[strained cells' levels (r2SCAN, without spin-orbit coupling)] BiSrKTeO6 (P-1), temperature: 300, bands: hse06, carriers: holes, doping: 19: hole deformation potential = 3.3 eV
[strained cells' levels (r2SCAN, without spin-orbit coupling)] In7GaP8 (F-43m): hole deformation potential = 1.9 eV
[strained cells' levels (r2SCAN, without spin-orbit coupling)] Sn2Ag2Ge3P6 (I-42m), temperature: 300, bands: hse06, carriers: holes, doping: 19: hole deformation potential = 1.3 eV
[strained cells' levels (r2SCAN, without spin-orbit coupling)] AgCuAsP3 (P21/c), temperature: 600, bands: hse06, carriers: holes, doping: 19: hole deformation potential = 2.2 eV
[strained cells' levels (r2SCAN, without spin-orbit coupling)] SiS (Cmc21): hole deformation potential = 1.7 eV
[strained cells' levels (r2SCAN, without spin-orbit coupling)] MgLiSb (P4/nmm), temperature: 900, bands: hse06, carriers: holes, doping: 19: hole deformation potential = 3.5 eV
[strained cells' levels (r2SCAN, without spin-orbit coupling)] half-Heusler TaCoSn (F-43m), temperature: 300, bands: hse06, carriers: holes, doping: 19: hole deformation potential = 1.4 eV
[strained cells' levels (r2SCAN, without spin-orbit coupling)] Au3Ge2Si3P6 (I-43m), temperature: 900, bands: hse06, carriers: holes, doping: 19: hole deformation potential = 3.1 eV
[strained cells' levels (r2SCAN, without spin-orbit coupling)] Sn5AlNa (P21): hole deformation potential = 1.1 eV
[strained cells' levels (r2SCAN, without spin-orbit coupling)] AlAgGeTe4 (I-4), temperature: 600, bands: hse06, carriers: holes, doping: 19: hole deformation potential = 3.1 eV
[strained cells' levels (r2SCAN, without spin-orbit coupling)] ZnTl2SiTe4 (I-42m), temperature: 900, bands: hse06, carriers: holes, doping: 19: hole deformation potential = 2.5 eV
[strained cells' levels (r2SCAN, without spin-orbit coupling)] BiGeTe3 (P-31m), temperature: 900, bands: hse06, carriers: holes, doping: 19: hole deformation potential = 4.1 eV
[strained cells' levels (r2SCAN, without spin-orbit coupling)] CsAu3S2 (P-3m1), temperature: 900, bands: hse06, carriers: holes, doping: 19: hole deformation potential = 2.7 eV
[strained cells' levels (r2SCAN, without spin-orbit coupling)] AlHg2CuTe4 (I-42m), temperature: 600, bands: hse06, carriers: holes, doping: 19: hole deformation potential = 2.3 eV
[strained cells' levels (r2SCAN, without spin-orbit coupling)] cuprite Cu2O, temperature: 600, bands: hse06, carriers: holes, doping: 21: hole deformation potential = 3.6 eV
[strained cells' levels (r2SCAN, without spin-orbit coupling)] Ni3Co2Ti4ScLi3Ge5 (C2), temperature: 600, bands: hse06, carriers: holes, doping: 21: hole deformation potential = 1.3 eV
[strained cells' levels (r2SCAN, without spin-orbit coupling)] BiBaNa (P-62m): hole deformation potential = 2.2 eV
[strained cells' levels (r2SCAN, without spin-orbit coupling)] CdMgSe4 (P21/c), temperature: 600, bands: hse06, carriers: holes, doping: 19: hole deformation potential = 1.1 eV
[strained cells' levels (r2SCAN, without spin-orbit coupling)] wurtzite BeTe, temperature: 300, bands: hse06, carriers: holes, doping: 19: hole deformation potential = 2.5 eV
[strained cells' levels (r2SCAN, without spin-orbit coupling)] Cd3MgSb8 (C222), temperature: 300, bands: hse06, carriers: holes, doping: 19: hole deformation potential = 1.0 eV
[strained cells' levels (r2SCAN, without spin-orbit coupling)] K3HTe (Pm-3m), temperature: 900, bands: hse06, carriers: holes, doping: 19: hole deformation potential = 2.2 eV
[strained cells' levels (r2SCAN, without spin-orbit coupling)] CuAsTe2 (Pnma), temperature: 600, bands: hse06, carriers: holes, doping: 19: hole deformation potential = 1.6 eV
[strained cells' levels (r2SCAN, without spin-orbit coupling)] MgCu2GeTe4 (I-42m), temperature: 900, bands: hse06, carriers: holes, doping: 19: hole deformation potential = 1.4 eV
[strained cells' levels (r2SCAN, without spin-orbit coupling)] chalcopyrite SnMgSb2, temperature: 900, bands: hse06, carriers: holes, doping: 19: hole deformation potential = 1.8 eV
[strained cells' levels (r2SCAN, without spin-orbit coupling)] LiGe2SbTe4 (R3m), temperature: 600, bands: hse06, carriers: holes, doping: 19: hole deformation potential = 2.8 eV
[strained cells' levels (r2SCAN, without spin-orbit coupling)] Sn5TeS4 (Cmc21), temperature: 600, bands: hse06, carriers: holes, doping: 19: hole deformation potential = 1.9 eV
[strained cells' levels (r2SCAN, without spin-orbit coupling)] InY3Te6 (Cmc21), temperature: 900, bands: hse06, carriers: holes, doping: 19: hole deformation potential = 2.5 eV
[strained cells' levels (r2SCAN, without spin-orbit coupling)] Ba3CeSe7 (Imm2): hole deformation potential = 1.2 eV
[strained cells' levels (r2SCAN, without spin-orbit coupling)] AgBaSb (P63/mmc), temperature: 900, bands: hse06, carriers: holes, doping: 19: hole deformation potential = 2.8 eV
[strained cells' levels (r2SCAN, without spin-orbit coupling)] Tl2CuCdScTe4 (Cm): hole deformation potential = 1.5 eV
[strained cells' levels (r2SCAN, without spin-orbit coupling)] HgZn2Sb3 (P21/c): hole deformation potential = 1.9 eV
[strained cells' levels (r2SCAN, without spin-orbit coupling)] Bi2Y2O7 (P21): hole deformation potential = 1.8 eV